Simulation summary

r2SCAN meta-GGA predicts that interstitial O (O<sub>i</sub>) diffusion in 4H-SiC (path: the lowest for long-range travel within one plane, charge -2) (remark: unreliable, as a carrier is only weakly bound; not checked against measurements) has a strain derivative of the migration barrier for biaxial strain in the (001) plane (tensile positive) of -67 meV/%, a lowest (signed) strain coefficient of the migration energy among orientations, under uniaxial tension along [100] of -113 meV/% and a maximum strain derivative of the migration barrier over orientations, uniaxial stress along [100] (tensile strain positive) of 48 meV/%. HSE06 hybrid DFT gives a near-interface O vacancy with added NH, for a-HfO<sub>2</sub> on a-In<sub>2</sub>O<sub>3</sub> (at a depth of 2.4 Å in amorphous In<sub>2</sub>O<sub>3</sub> from interface 1) (remark: one site in one model; a lower structure may be missing; the passivant doesn't stay bonded at the defect; includes a wider rearrangement of the stack; not checked against measurements) a passivation energy relative to N<sub>2</sub> and H<sub>2</sub> molecular reservoirs (negative = exothermic), E<sub>F</sub> at midgap of amorphous In<sub>2</sub>O<sub>3</sub> of 0.88 eV and a passivation reaction energy (negative if exothermic) from NH<sub>3</sub>, releasing H<sub>2</sub>, Fermi level at mid-gap of amorphous In<sub>2</sub>O<sub>3</sub> of 1.99 eV. LC-ωPBE-D3(BJ)/SMD//B3LYP-D4 gives the aqueous cleavage of the Si-N bond of Si(NHSiH3)(OH)2-NHSiH3 (a cluster model of silicon nitride) by acid hydrolysis with H3O⁺ (3 further explicit waters, etchant at 1 mol/L, associative path) (remark: this method missed its lab check; in ωB97M-V/SMD it lies below a neighboring minimum, so is no barrier from that side) a relative free energy of the second transition structure (H transfer) at 25 °C, with the sum of the isolated reactants set to zero of 31.8 kJ mol⁻¹ and a Gibbs free energy change at 25 °C from the isolated reactants to the third transition state (transfer of hydrogen) of 41.6 kJ mol⁻¹. DFT (PBEsol) gives the step along [011] on the Al-ended (100) surface of NiAl (Pm-3m) (unreconstructed, one layer high, from the vicinal (2 -1 1) surface with terraces 4.0 Å wide, third lowest-energy edge termination in PBEsol at midway chemical potentials, whose least coordinated atom is Al with 4 neighbours, with 1 more Al atom per period than the crystal and its terraces would have, for the Ni atom with 11 neighbours within 2.98 Å) an outward displacement from the bulk position normal to the vicinal surface of -0.12 Å, a mean signed deviation of bond lengths from their bulk values of -1.5 % and a centroid of the occupied d-projected DOS with respect to E<sub>F</sub> of -2.47 eV. transition-state theory on r²SCAN+rVV10 predicts that the reaction C3H9Si* + H2 → C3H10Si + H* at a full inhibitor layer of (diethylamino)trimethylsilane (bound by SiMe3(NEt2) + H* → SiC3H9* + C4H11N; 2.7 per nm²) on OH-terminated amorphous Al<sub>2</sub>O<sub>3</sub> (7.2 OH nm⁻²) (A = 1.11 nm², P = 10 Pa) (remark: this method missed its lab check on layers' densities and losses; one patch of a glass that a learned potential made; the slab has a lower form; with estimated vibrations) has a common logarithm of the net per-site reaction rate in s⁻¹ at 150 °C, competition from other reactions ignored of -24.5, a common logarithm of the net per-site reaction rate in s⁻¹ at 250 °C, competition from other reactions ignored of -19.4, a common logarithm of the net per-site reaction rate in s⁻¹ at 350 °C, competition from other reactions ignored of -15.9 and a common logarithm of the net per-site reaction rate in s⁻¹ at 450 °C, competition from other reactions ignored of -13.3. PBE0-D3(BJ) gives gaseous Co(OAc)2 a d(Co-O), centre to ligand of 2.007 Å, an IAO atomic charge at the Co centre of 1.32 e and a net Bader charge on the Co center of 1.36 e. scalar-relativistic PBE0 gives an isolated neutral F–Cl atom pair (lowest state found, referenced to the free atoms) (remark: not checked against measurements) an interatomic potential at 0.1 Å of 11319.1 eV, an interatomic potential at 0.125 Å of 7947.3 eV, an interatomic potential at 0.15 Å of 5867.8 eV, an interatomic potential at 0.2 Å of 3476.3 eV, an interatomic potential at 0.25 Å of 2190.7 eV and an interatomic potential at 0.3 Å of 1449.7 eV. r²SCAN+rVV10 with PBEsol's Born charges and ε∞ gives rutile TiO2 with 2 Sb for Ti and 2 N for O in 8 formula units (lowest arrangement found, stress-free, space group Imm2, the ideal rutile cell's axes a ≤ b, single domain at 0 K and fixed strain) (remark: this method missed its lab check; functionals disagree on whether it's polar; the cell is polar, so this may be a frozen ferroelectric's response; undoped rutile TiO2 comes out much too soft) a large-signal permittivity along b over ±1 MV/cm of 155, a field-induced polarization along b at 1 MV/cm of 13.65 μC cm⁻² and an energy-storage density W at E = 1 MV/cm (E ∥ b) of 4.83 J/cm³. r²SCAN+rVV10 gives an F atom (in F3Si; bonded to Si; one of 2 alike) of reacted SiF4 (split into F3Si (on O and Zr) and F (on Zr)) on bare, unpassivated (-111) surface of the monoclinic polymorph of ZrO<sub>2</sub> (surface coverage 0.75 nm⁻²) (remark: other products may be lower) an interatomic distance between bonded F and Si atoms of 1.56 Å and a vertical offset Δz from the highest non-H atom of the pre-adsorption surface of 2.5 Å. ωB97M-V//PBE0-D3(BJ) gives the gas-phase reaction AuMe3(PMe3) + HF → AuMe2F(PMe3) + CH4 (remark: not checked against measurements; the barrier from the reactants' complex may be much higher) a one-step activation enthalpy at 298 K relative to the separated reactants of 58.2 kJ mol⁻¹, a Gibbs free energy of activation at 298 K and 1 bar (one step, relative to separated reactants) of 100 kJ mol⁻¹, a Gibbs free energy of activation at 500 K and 1 bar (one step, relative to separated reactants) of 129 kJ mol⁻¹ and a Gibbs free energy of activation at 700 K and 1 bar (one step, relative to separated reactants) of 159 kJ mol⁻¹. optB88-vdW//rev-vdW-DF2 gives Al(CH<sub>3</sub>)<sub>2</sub>ClI* decomposition to Al(CH<sub>3</sub>)ClI* + CH<sub>3</sub>* on an Al-terminated γ-TiAl(110) slab (remark: the same calculation in rev-vdW-DF2 missed its lab check) an activation energy from the adsorbed reactant of 1.16 eV. PBEsol on HSE06 geometries predicts that interstitial H in diamond cubic Si (Fd-3m) (charge 0, spin 1/2, about D3d symmetry, nucleus: Si with 4 Si at 2.34 to 2.36 Å, 3.55 Å from the atom with the most spin, mean of 6 alike) (remark: this charge is never the stable one; probably depends on the cell's size) has an integrated spin magnetization in the atom's Voronoi volume of 0.013 electrons.